First-principles data

1. orthorhombic Li2KAs [No. 59]: the Wannier-Mott model (on r2SCAN's masses and permittivity) (remark: by the Wannier-Mott model) calculated exciton binding energy included in the optical gap 0.08 eV
2. tetragonal AgBSe2 [No. 122]: the Wannier-Mott model (on r2SCAN's masses and permittivity) (remark: by the Wannier-Mott model) calculated exciton binding energy included in the optical gap 0.04 eV
3. tetragonal SnAlAgSe4 [No. 82]: the Wannier-Mott model (on r2SCAN's masses and permittivity) (remark: by the Wannier-Mott model) calculated exciton binding energy included in the optical gap 0.04 eV
4. InGeSe3 [P-31m]: the Wannier-Mott model (on r2SCAN's masses and permittivity) (remark: by the Wannier-Mott model) calculated exciton binding energy included in the optical gap 0.03 eV
5. orthorhombic HgTlSbTe3 [No. 36]: the Wannier-Mott model (on r2SCAN's masses and permittivity) (remark: by the Wannier-Mott model) calculated exciton binding energy included in the optical gap 0.00 eV